## Sc$_{2}$AgGa$_{2}$ (space group C2/m)
MACE-MPA-0 (machine-learned potential) results
lowest optical phonon at the zone centre (negative if imaginary): 61.05 cm⁻¹

## Pt$_{3}$Sn$_{2}$SeS$_{9}$ (space group Cm)
MACE-MPA-0+D3(BJ) (machine-learned potential) results
lowest optical phonon at the zone centre (negative if imaginary): 35.66 cm⁻¹

## PtNi$_{2}$Ga (space group I$\bar{4}$m2)
PBEsol results
lowest optical phonon at the zone centre (negative if imaginary): 133.0 cm⁻¹

## Nb$_{2}$Fe (space group I4/mmm)
MEAM (force field) results
lowest optical phonon at the zone centre (negative if imaginary): 132.9 cm⁻¹

## Hg$_{2}$ZnS$_{3}$ (space group Cmc2$_{1}$)
SevenNet-l3i5 (machine-learned potential) results
lowest optical phonon at the zone centre (negative if imaginary): 30.06 cm⁻¹

## Ti$_{6}$CO$_{2}$ (space group Pnnm)
MACE-MPA-0 (machine-learned potential) results
lowest optical phonon at the zone centre (negative if imaginary): 108.7 cm⁻¹

## Ag$_{2}$Cu$_{3}$ (space group R$\bar{3}$m)
PET-OMat-S (machine-learned potential) results
lowest optical phonon at the zone centre (negative if imaginary): 46.54 cm⁻¹

## Fe2Pt4Ni3 (space group C2/m)
PET-OMat-S (machine-learned potential) results
lowest optical phonon at the zone centre (negative if imaginary): 87.88 cm⁻¹

## Cu$_{4}$Al$_{3}$ (space group R3m)
EAM (force field) results
lowest optical phonon at the zone centre (negative if imaginary): 59.12 cm⁻¹

## GaTaO$_{4}$ (space group Pbcn)
PBEsol results
lowest optical phonon at the zone centre (negative if imaginary): 81.80 cm⁻¹

## Ag4Al (space group I4/m)
SevenNet-l3i5 (machine-learned potential) results
lowest optical phonon at the zone centre (negative if imaginary): 66.49 cm⁻¹

## Rh$_{4}$CoGa$_{5}$ (space group P4/mmm)
r2SCAN results
remark: doubtful
lowest optical phonon at the zone centre (negative if imaginary): 55.91 cm⁻¹

## Zn$_{2}$SiO$_{4}$ (space group I$\bar{4}$2m)
MACE-MPA-0 (machine-learned potential) results
lowest optical phonon at the zone centre (negative if imaginary): 132.6 cm⁻¹

## Y$_{5}$AgIn$_{4}$ (space group P4/mmm)
PBEsol results
lowest optical phonon at the zone centre (negative if imaginary): 43.11 cm⁻¹

## K$_{2}$MnGeF$_{6}$ (space group R$\bar{3}$)
r2SCAN results
lowest optical phonon at the zone centre (negative if imaginary): -25.13 cm⁻¹

## Cd3Zn2S3Te2 (space group Cm)
PET-OMat-S (machine-learned potential) results
lowest optical phonon at the zone centre (negative if imaginary): 37.12 cm⁻¹

## MgZrCo2 (space group Fm-3m)
PET-OMat-S (machine-learned potential) results
lowest optical phonon at the zone centre (negative if imaginary): 184.2 cm⁻¹

## ScHfCuGa (space group F-43m)
PBEsol results
lowest optical phonon at the zone centre (negative if imaginary): 86.98 cm⁻¹

## Co$_{3}$PtCu$_{3}$ (space group R3m)
PBEsol results
lowest optical phonon at the zone centre (negative if imaginary): 48.73 cm⁻¹

## Ba$_{2}$NiGe (space group R3m)
PET-OMat-S (machine-learned potential) results
lowest optical phonon at the zone centre (negative if imaginary): 49.22 cm⁻¹

## TiRuIrAl (space group F$\bar{4}$3m)
MACE-MPA-0 (machine-learned potential) results
lowest optical phonon at the zone centre (negative if imaginary): 192.2 cm⁻¹

## Hf3NiGe2 (space group Pnma)
PBEsol results
lowest optical phonon at the zone centre (negative if imaginary): 39.26 cm⁻¹

## AgBiF4 (space group I41md)
r2SCAN results
lowest optical phonon at the zone centre (negative if imaginary): -53.16 cm⁻¹

## ordered CdS$_{0.8}$Se$_{0.2}$ (space group I$\bar{4}$)
Stillinger-Weber (force field) results
lowest optical phonon at the zone centre (negative if imaginary): 116.7 cm⁻¹